First-principles data

According to PBEsol, the (100) face of AuCuBi (space group P4/nmm, no. 129) (t$_{film}$ = 4.2 Å) has a workfunction of 4.43 eV.